Calculations on rhombohedral Ca3TeO6 (R-3) with HSE06 yield a calculated Eg^dir of 5.26 eV, a calculated electronic band gap Eg with SOC included of 4.96 eV and a calculated direct band gap with SOC of 5.27 eV.